When C-site Be (Be_C) in Si₂CN₄ in Aea2 is calculated with DFT (r2SCAN) (remark: this charge state isn't settled), the distance from the Be atom to its nearest neighbour, N (charge -1) is 1.45 Å, the displacement of the Be atom from the lattice site (charge -1) is 0.26 Å, the distance from the Be atom to its nearest neighbour, N (charge -2) is 1.47 Å and the displacement of the Be atom from the lattice site (charge -2) is 0.63 Å.